According to DFT (PBE), a neutral Al vacancy defect (VAl) (6-fold site) in andalusite (Al<sub>2</sub>SiO<sub>5</sub>) (32 atoms per supercell) has an average outward displacement of the defect's nearest neighbors of 0.250 Å and a greatest distance moved by any host atom of 0.389 Å.
At the RPBE level, the (11-20) face of Fe<sub>2</sub>TeSe [R-3m, rhombohedral] (5.5 Å thin film) (remark: doubtful) shows a work function φ of 3.99 eV.
At the HSE06 hybrid DFT level, MgGeAs<sub>2</sub> [I-42d, tetragonal] shows a theoretical E<sub>gap</sub> of 1.50 eV.
At the DFT (PBEsol) level, MoCrSi4 [C2/m] shows an atomic volume of 12.5 A^3/atom.
According to WC, the (11-20) surface of InGaNAs [R3m] (3.8 Å film) has an electron affinity of 3.54 eV.
According to PET-MAD-S 1.6 (machine-learned potential), the (11-20) face of CaCdAsCl [P-6m2, hexagonal] (7.0 Å thin film) has a surface energy per unit area of 0.29 J/m2.
According to PET-OMAD-S (machine-learned potential), Al<sub>2</sub>InSc<sub>4</sub>N<sub>7</sub> [Cm, monoclinic] has a bulk elastic modulus of 205 GPa.
According to DFT-LDA, the (11-20) face of WN<sub>2</sub> [P-6m2, hexagonal] (5.8 Å thin film) (remark: doubtful: it includes the strain energy of another functional's geometry) has a surface energy per unit area of 3.93 J/m2.